First-principles data

According to HSE06 ΔSCF, a Si atom (bonded to 4 O at 1.59 to 1.81 Å; 3.1 Å from the defect's centre; 5.0 Å into the amorphous SiO2 from the interface) at a Si dangling bond (backed by three O) (charge +1; 4.0 Å into the amorphous SiO2 from the interface) in a stack of SiO2-covered Si(110) (remark: atoms' shifts narrowly missed their lab check; one small model of the interface; atoms move off their sites; the frozen core made Si's shifts 12% too large in test molecules; includes this model's interface dipole) has a BE(Si 2p) − mean BE(Si 2p inside defect-free Si) of 5.44 eV.

At the HSE06 ΔSCF level, a Si atom (bonded to 4 C at 1.79 to 1.92 Å; 1.8 Å from the defect's centre; 1.4 Å into the 4H-SiC from the interface at the C face (000-1) of 4H-SiC) at a C dangling bond (backed by three Si) (charge -1; 0.8 Å into the 4H-SiC from the interface at the C face (000-1) of 4H-SiC) in a stack of SiO2 on 4H-SiC(0001) and (000-1) (remark: atoms' shifts narrowly missed their lab check; one small model of the interface; the frozen core made Si's shifts 12% too large in test molecules) shows a Si 2p binding energy shift with respect to the average in the interior of defect-free 4H-SiC of -1.01 eV.